Computed values

Ga1 P1, W interstitial, each chemical potential set to the energy per atom of the pure element; r2SCAN with HSE06 band edges (remark: a lower state may be missing; not checked against measurements); formation energy with Fermi level in mid gap 4.98 eV; most stable charge with Fermi level in mid gap 0.00 e
rhombohedral YOF in #166, Cu interstitial, each chemical potential set to the energy per atom of the pure element; rev-vdW-DF2 with HSE06 band edges (remark: a lower state may be missing; not checked against measurements); formation energy with Fermi level in mid gap 3.20 eV; most stable charge with Fermi level in mid gap 1 e
Te1 Zn1, W atom occupying a Zn lattice site, each chemical potential set to the energy per atom of the pure element; r2SCAN+rVV10 with HSE06 band edges (remark: not checked against measurements); formation energy with Fermi level in mid gap 4.69 eV; most stable charge with Fermi level in mid gap 1 e
Ge, P on a lattice site, each chemical potential set to the energy per atom of the pure element; rev-vdW-DF2 with HSE06 band edges (remark: an unsure finite-size correction; not checked against measurements); formation energy with Fermi level in mid gap 0.37 eV; most stable charge with Fermi level in mid gap 1 e